Computed values

[r²SCAN+U] indium vanadium oxide InV3O8 (P1): indium 5s occupation number per atom = 0.5, In 5s-band center vs. VBM (occupied states) = -6.97 eV, indium 5p occupation number per atom = 0.6, In 5p-band center vs. VBM (occupied states) = -5.37 eV, vanadium 3d occupation number per atom = 2.9, V 3d-band center vs. VBM (occupied states) = -4.14 eV
[r²SCAN+rVV10] potassium hexachloroplatinate (I4/m): potassium 3p occupation number per atom = 6.0, K 3p-band center vs. VBM (occupied states) = -11.55 eV, platinum 5d occupation number per atom = 8.0, Pt 5d-band center vs. VBM (occupied states) = -3.31 eV, chlorine 3p occupation number per atom = 5.4, Cl 3p-band center vs. VBM (occupied states) = -1.76 eV
[r2SCAN] nickel rhodium selenide Ni5RhSe8 (F-43m): nickel 3d occupation number per atom = 8.7, centroid of the occupied Ni 3d PDOS (EF = 0) = -2.51 eV, rhodium 4d occupation number per atom = 8.1, centroid of the occupied Rh 4d PDOS (EF = 0) = -2.70 eV, selenium 4p occupation number per atom = 4.4, centroid of the occupied Se 4p PDOS (EF = 0) = -4.20 eV
[r2SCAN] zirconium palladium silicide Zr2Pd3Si4 (Cmce): zirconium 4d occupation number per atom = 3.2, centroid of the occupied Zr 4d PDOS (EF = 0) = -2.56 eV, palladium 4d occupation number per atom = 9.2, centroid of the occupied Pd 4d PDOS (EF = 0) = -4.65 eV, silicon 3p occupation number per atom = 2.8, centroid of the occupied Si 3p PDOS (EF = 0) = -4.20 eV
[r2SCAN] YIrGa4 (Cmcm): gallium 4p occupation number per atom = 2.0, centroid of the occupied Ga 4p PDOS (EF = 0) = -3.66 eV
[r2SCAN] BaSrAg2S2F2 (P4mm): silver 4d occupation number per atom = 9.9, Ag 4d-band center vs. VBM (occupied states) = -3.43 eV, barium 5p occupation number per atom = 6.0, Ba 5p-band center vs. VBM (occupied states) = -12.10 eV, sulfur 3p occupation number per atom = 5.2, S 3p-band center vs. VBM (occupied states) = -2.20 eV
[r2SCAN] sodium protactinium neptunium nitride Na3PaNp2N6 (C2/m): protactinium 6d occupation number per atom = 1.9, Pa 6d-band center vs. VBM (occupied states) = -3.43 eV, protactinium 5f occupation number per atom = 1.6, Pa 5f-band center vs. VBM (occupied states) = -2.08 eV, neptunium 6d occupation number per atom = 1.8, Np 6d-band center vs. VBM (occupied states) = -3.39 eV
[r2SCAN] intermetallic Sr5Pd2Zn5 (C2/m): palladium 4d occupation number per atom = 9.7, centroid of the occupied Pd 4d PDOS (EF = 0) = -3.01 eV, zinc 3d occupation number per atom = 10, centroid of the occupied Zn 3d PDOS (EF = 0) = -7.38 eV
[r²SCAN+U+rVV10] thallium manganese bromide TlMnBr4 (P-1): thallium 6s occupation number per atom = 1.9, Tl 6s-band center vs. VBM (occupied states) = -3.58 eV, thallium 6p occupation number per atom = 0.8, manganese 3d occupation number per atom = 5.2, Mn 3d-band center vs. VBM (occupied states) = -3.94 eV, bromine 4p occupation number per atom = 5.4
[r2SCAN] copper chromium sulfide Cu3CrS4 (I-42m): copper 3d occupation number per atom = 9.6, centroid of the occupied Cu 3d PDOS (EF = 0) = -2.33 eV, chromium 3d occupation number per atom = 4.8, centroid of the occupied Cr 3d PDOS (EF = 0) = -2.61 eV, sulfur 3p occupation number per atom = 4.8, centroid of the occupied S 3p PDOS (EF = 0) = -3.84 eV
[r2SCAN] scandium platinum selenide Sc2PtSe (Cmcm): scandium 3d occupation number per atom = 1.8, centroid of the occupied Sc 3d PDOS (EF = 0) = -2.81 eV, platinum 5d occupation number per atom = 9.0, centroid of the occupied Pt 5d PDOS (EF = 0) = -3.62 eV, selenium 4p occupation number per atom = 4.8, centroid of the occupied Se 4p PDOS (EF = 0) = -4.69 eV
[r2SCAN] intermetallic La2CoInSn (P4/mmm): indium 5s occupation number per atom = 1.2, centroid of the occupied In 5s PDOS (EF = 0) = -5.58 eV, indium 5p occupation number per atom = 1.9, centroid of the occupied In 5p PDOS (EF = 0) = -2.16 eV, tin 5s occupation number per atom = 1.5, centroid of the occupied Sn 5s PDOS (EF = 0) = -6.71 eV
[r2SCAN] AcNiSbH (P3m1): actinium 6d occupation number per atom = 2.2, actinium 5f occupation number per atom = 0.5, centroid of the occupied Ac 5f PDOS (EF = 0) = -2.86 eV, nickel 3d occupation number per atom = 8.9, centroid of the occupied Ni 3d PDOS (EF = 0) = -1.62 eV, antimony 5s occupation number per atom = 1.4
[r2SCAN] yttrium cobalt carbide YCoC2 (Amm2): yttrium 4d occupation number per atom = 1.9, centroid of the occupied Y 4d PDOS (EF = 0) = -3.81 eV, cobalt 3d occupation number per atom = 7.8, centroid of the occupied Co 3d PDOS (EF = 0) = -1.85 eV, carbon 2p occupation number per atom = 3.3, centroid of the occupied C 2p PDOS (EF = 0) = -5.16 eV
[r2SCAN] ruthenium niobium germanide Ru2NbGe (I4/mmm): germanium 4p occupation number per atom = 2.8, centroid of the occupied Ge 4p PDOS (EF = 0) = -4.75 eV
[r2SCAN] FrK2PdF5 (P4/mbm): potassium 3p occupation number per atom = 6.0, K 3p-band center vs. VBM (occupied states) = -11.01 eV, palladium 4d occupation number per atom = 8.4, Pd 4d-band center vs. VBM (occupied states) = -1.12 eV, fluorine 2p occupation number per atom = 5.7, F 2p-band center vs. VBM (occupied states) = -2.72 eV